First-principles data

Rb2SrSnTe4 (I-42m) / r2SCAN+SOC / hole mass (harmonic mean over directions) 0.670 m_e
Ag2CdSiS3Te (Cm) / optB88-vdW (remark: doubtful) / hole mass (harmonic mean over directions) 0.813 m_e